When LaReRh2Si2 (space group Cmmm) is calculated with r²SCAN, the volume is 16.9 Å³/atom. We ran rev-vdW-DF2 on (SO<sub>2</sub>)(SCl<sub>3</sub>)(SO<sub>3</sub>Cl) (space group P1, triclinic) and found that its volume is 20.9 Å³/atom. We ran r2SCAN+rVV10 on Na<sub>3</sub>Co<sub>2</sub>S<sub>2</sub>Cl<sub>3</sub> (space group I4/mmm, tetragonal) and found that its volume is 19.4 Å³/atom. We ran r²SCAN on LaRuRhAs<sub>2</sub> (space group I-4m2, tetragonal) and found that its volume is 19.3 Å³/atom.